* amorphous indium gallium zinc oxide with an atomic ratio of In:Ga:Zn = 10:1:1, O atom (bonded to 2 In and 1 Ga; 3.29 Å from the defect) at an O vacancy holding one H (charge +1; as H on metal; the missing O was bonded to 3 In and 1 Zn; nearest metals In at 2.2 Å, In at 2.3 Å, Zn at 2.7 Å, In at 2.7 Å and Zn at 3.6 Å): DFT (r2SCAN) (remark: such values missed their lab check; a learned potential made the glass) quadrupole coupling C_Q of ¹⁷O 4.52 MHz, field-gradient asymmetry η 0.48
* α-cristobalite SiO2(101) surface with a single-silanol density of 4.9 nm⁻², reaction O-H* + SbI3 → O-SbI2* + HI (first ligand exchange), 1.63 nm² surface cell: r2SCAN+rVV10 zero-point correction to the activation barrier (from the adsorbed state) -0.13 eV, zero-point correction to the transition-state energy (relative to the separated reactants) -0.13 eV, zero-point correction to the adsorption energy before reaction 0.00 eV, zero-point correction to the reaction energy (from the separated reactants to the separated products) -0.15 eV
* the aqueous cleavage of the Hf-O bond of Hf(OH)3-OHf(OH)3 (a cluster model of HfO2) by HF2⁻, no further explicit waters, etchant at 1 mol/L, a path on which the metal first binds the new group: LC-ωPBE-D3(BJ)/SMD//B3LYP-D4 (remark: this method missed its lab check; includes the metal's uptake of water; the metal may hold too few waters; with so few waters the separated reactants lie too high, so the etchant seems too reactive; forms with a further bridge, which can be much lower, were left out) Gibbs energy of the second transition state relative to the separated reactants (Hf-F forms, 25 °C) -35.7 kJ/mol, Gibbs energy of the second intermediate relative to the separated reactants (with the bond whole and a new group other than water on the metal, 25 °C) -113.3 kJ/mol, Gibbs energy of the third transition state relative to the separated reactants (H transfer, 25 °C) -64.0 kJ/mol
* clean In2O3(111) (bixbyite, space group Ia-3), O atom (bonded to C, and to In of the surface; accepting an H bond from O) of intact adsorbed acetylacetone (enol), areal coverage of 0.56 per square nanometer: HSE06 ΔSCF on r2SCAN+rVV10 geometries (remark: at best metastable, as a reacted form is lower) core-level O 1s binding energy (from the vacuum level of the adsorbate-free surface, calibrated to one measured line) 536.15 eV, core-level O 1s binding-energy shift (relative to the substrate's own line) 1.24 eV
* Ag (space group Fm-3m), In-Ni pair (In on Ag's site and Ni on Ag's site), 108-site supercell: RPBE on rescaled r2SCAN geometries (remark: the same calculation in r2SCAN missed its lab check on indium's pairs in Cu and Ag) binding energy (of the most stable configuration found, positive if they attract) 0.080 eV
* amorphous indium gallium zinc oxide with an atomic ratio of In:Ga:Zn = 1:4:1, O atom (bonded to 1 In, 2 Ga and 1 Zn; to 2 Ga and 1 Zn without the defect; 2.39 Å from the defect) at an O vacancy with one H 2.6 Å away (charge -1; as H on metal; the missing O was bonded to 1 In and 2 Ga; the metals nearest to the vacant site are Ga at 1.4 Å, In at 1.9 Å, Ga at 2.1 Å, Zn at 3.1 Å and Ga at 3.4 Å): DFT (r2SCAN) (remark: such values missed their lab check; a learned potential made the glass; metals trap two of the electrons, and in HSE06 such forms are almost never as stable as charge +1) quadrupole coupling C_Q of ¹⁷O -3.99 MHz, field-gradient asymmetry η 0.21
* gaseous Ir(PF3), name: (trifluorophosphine)iridium: G0W0@ωB97X-D3(BJ)//ωB97X-D3(BJ) (remark: not checked against measurements) binding energy of occupied level 1 (counted from the highest, with levels of like energy grouped) 8.1 eV, binding energy of occupied level 2 (counted from the highest, with levels of like energy grouped) 8.6 eV, binding energy of occupied level 3 (counted from the highest, with levels of like energy grouped) 8.9 eV, binding energy of occupied level 4 (counted from the highest, with levels of like energy grouped) 9.0 eV, binding energy of occupied level 5 (counted from the highest, with levels of like energy grouped) 9.6 eV, binding energy of occupied level 6 (counted from the highest, with levels of like energy grouped) 10.1 eV
* reaction Co(tmeda)Cl2* → Co(tmeda)Cl* + Cl* on Co/Si-terminated CoSi(100) precovered with 10.2 H per nm², 1.56 nm² cell, tmeda: tetramethylethylenediamine: RPBE//rev-vdW-DF2 (remark: the reactant is unbound in this method, so this means little; the top lies below the separated reactants or products) activation barrier from the adsorbed reactant -0.67 eV
* orthorhombic Sb2S3, silver at the antimony position (AgSb), at the 4c position, 6 × S at ⟨d⟩ = 2.84 Å: r2SCAN+rVV10 with HSE06 band edges (remark: less sure for a partly filled d or f shell; a charge may not be stable) transition level above valence band (0/-1) 0.44 eV, transition level below conduction band (0/-1) 1.39 eV, transition level above valence band (-1/-2) 0.60 eV, transition level below conduction band (-1/-2) 1.22 eV
* cyclo[C(CH3)(SiCl2)CHCHCHCH]/HfSi(210) (Si termination, b < c < a): RPBE//rev-vdW-DF2 (remark: the same calculation in rev-vdW-DF2 missed its lab check) formation energy (against CH4(g), SiH4(g), HCl(g) and H2(g)) 5.67 eV
* amorphous indium gallium zinc oxide with an atomic ratio of In:Ga:Zn = 2:1:2, O atom (bonded to 2 In and 2 Zn; 3.01 Å from the defect) at an O vacancy (charge +2; the missing O was bonded to 1 In, 1 Ga and 2 Zn; nearest metals Ga at 2.1 Å, Zn at 2.4 Å, In at 2.6 Å, Zn at 2.8 Å and In at 3.1 Å): DFT (r2SCAN) (remark: not checked against measurements; a learned potential made the glass; includes a lasting rearrangement of the glass; without the cell's charged background, about 0.2 eV higher per unit of positive charge; with the core hole its sign may differ) initial-state O 1s binding-energy shift (relative to its element's mean in the defect-free film) -0.05 eV, initial-state O 1s binding-energy shift (relative to the same atom without the defect) 0.06 eV
* Ga dangling bond back-bonded to three N atoms near the interface of SiO2 on the polar faces of GaN, 0.7 Å into the GaN from interface 1, the Ga face, (0001), of GaN against SiO2, total charge 0, reaction: among the atoms of Ga-F + H2O, a step that breaks Ga-O, Ga-F and O-H and forms Ga-O, Ga-O and F-H: r2SCAN+rVV10 (remark: one path at one site in one model; a more direct path may be much lower; an end point may not be fully relaxed; may include a change elsewhere in the stack; not checked against measurements) forward barrier 1.40 eV
* Au_Si–H complex near the Si(001)/SiO2 interface, distance from interface 1 into the Si: 3.6 Å: HISS (remark: one site in one model; not checked against measurements) binding energy (positive if bound) relative to a free H atom (charge +1 before and after) 2.42 eV, binding energy (positive if bound) relative to a free H atom (charge 0 before and after) 2.56 eV, binding energy (positive if bound) relative to a free H atom (charge -1 before and after) 2.24 eV, binding energy (positive if bound) relative to a free H atom (charge -2 before and after) 2.27 eV, binding energy (positive if bound) relative to a free H atom (Fermi level at the VBM of Si) 2.42 eV, binding energy (positive if bound) relative to a free H atom (Fermi level at mid-gap of Si) 2.53 eV
* reaction Ni(CH3N(CH3)CH2CHN(CH3)CH3)* → Ni* + CH3N(CH3)CH2CHN(CH3)CH3* on Ni/Si-terminated NiSi(010) (axes b < a < c): harmonic transition-state theory on r2SCAN+rVV10//rev-vdW-DF2 (remark: the same calculation in rev-vdW-DF2 missed its lab check on barriers) log10 of the forward rate constant in s⁻¹ (200 °C) 4.1, log10 of the forward rate constant in s⁻¹ (300 °C) 5.9, log10 of the forward rate constant in s⁻¹ (400 °C) 7.2, log10 of the backward rate constant in s⁻¹ (300 °C, per site at unit coverages) 5.9
* amorphous Ga-Zn oxide (Ga:Zn = 1:2), O atom (bonded to 1 Ga and 3 Zn at 1.87 to 2.18 Å) (the higher in coupling of 2 such), defect-free, quenched sample 4: r2SCAN with semicore states (remark: such values missed their lab check; a learned potential made the glass) quadrupole coupling C_Q of ¹⁷O 2.26 MHz
* atomic Cl adsorbate on Si-terminated IrSi(011), indexed with b < a < c, with a preadsorbed Si density of 7.6 per nm², surface cell area 1.57 nm²: RPBE//rev-vdW-DF2 (remark: the same calculation in rev-vdW-DF2 missed its lab check on clean surfaces; the surface itself rearranges) adsorption energy (negative if bound) -3.26 eV, change in adsorption energy from the clean surface (positive if weaker) 0.03 eV
* monoclinic Ga2O3, calcium at the gallium position (CaGa), charge 0, spin 1/2, on the Ga site with 6 O at a mean 2.00 Å, about C1 symmetry, nucleus: Ga with 6 O at 1.94 to 2.08 Å, 4.41 Å from the atom with the most spin: hybrid DFT (HSE06) (remark: the isotropic part lacks core polarization) isotropic ⁶⁹Ga hyperfine coupling a -8.39 MHz, axial ⁶⁹Ga hyperfine coupling b (A∥ = a + 2b) 0.71 MHz
* adsorbed CH3CH2I on Mo(110) with preadsorbed Cl at 8.9 atoms/nm², surface cell area 1.12 nm²: optB88-vdW//rev-vdW-DF2 (remark: the same calculation in rev-vdW-DF2 missed its lab check on clean surfaces) adsorption energy (negative if bound) -0.43 eV
* clean (001) surface of InAs in the β2(2×4) structure, reaction Al(CH3)3(g) → Al(CH3)2* + CH3* (dissociative adsorption; Al(CH3)2 goes to the As atom and CH3 to the In atom) at a threefold atom at the trench's edge and the dimer atom that it bears (bare In and bare As), 2.96 nm² surface cell: transition-state theory on HSE06-D3(BJ)//r2SCAN+rVV10 (remark: r2SCAN+rVV10 missed its lab check on barriers) log10 of the rate constant of crossing the barrier in s⁻¹ (from the adsorbed state, 400 °C) 12.2
* Ir (space group No. 225), surface step with line direction [1-10] on the (110) plane, obtained from the unreconstructed stepped (5 5 -1) surface with single-layer steps and 9.6 Å terraces: RPBE on rescaled PBEsol geometries (remark: rough, as it depends on the slab's thickness; such dipoles came out smaller than the few measured ones) step dipole moment per period (positive if it lowers the work function) -0.060 D
* V2N (space group No. 162), F bound to the N vacancy, energetically most favorable N site: PBEsol on rescaled r2SCAN geometries (remark: not checked against measurements) log10 of the vacancies per host atom needed to trap half of the F (100 °C) -19.4, log10 of the vacancies per host atom needed to trap half of the F (400 °C) -11.1, log10 of the vacancies per host atom needed to trap half of the F (800 °C) -7.2
* pristine (10-10) face of AlN, ordered monolayer of the thiol C6H5F9S (R-SH → RS* + H*, R = 1H,1H,2H,2H-perfluorohexyl, H* on a surface anion), areal density 3.24 nm⁻², 1-molecule supercell: rev-vdW-DF2 (remark: this kind of calculation missed its lab check; such tilts were far too large) tilt of the tails from the surface normal 42 degrees
* GaP (F-43m) with C on 3.12% of the P sites (7.7×10²⁰ cm⁻³), periodic array of neutral dopants, at the undoped r2SCAN lattice, no spin-orbit coupling: LAK on r2SCAN geometries (remark: not checked against measurements) number of free holes per dopant 1
* bare m-HfO2(-111) surface, surface O atom (bonded to H and 2 Hf; 0.1 Å above the adsorbate-free surface's top heavy atom) beside reacted H2Se (split into HSe (on Hf) and H (on O)), areal coverage of 0.76 per square nanometer: r2SCAN ΔSCF on r2SCAN+rVV10 geometries (remark: its lab check passed, but had no case like this; other products may be lower) core-level O 1s binding energy (from the vacuum level of the adsorbate-free surface, calibrated to one measured line) 536.97 eV, core-level O 1s binding-energy shift (relative to the substrate's own line) 1.49 eV, initial-state part of the O 1s shift (relative to the substrate's own line) 0.32 eV, final-state (screening) part of the O 1s shift (relative to the substrate's own line) 1.17 eV